Computed values

Formula & Case & Functional & Remark & log10 of the first-order rate constant for molecular desorption in s⁻¹ at 150 °C \\
\hline
bare Pt(111) & tetrakis(dimethylamido)hafnium adsorbed on a full inhibitor layer of acetylacetone (enol) (bound by Hacac → C5H7O2* + ½ H2; 2.4 per nm²), 1.67 nm² cell & transition-state theory on r²SCAN+rVV10 & not checked against measurements; with estimated vibrations & 12.3 \\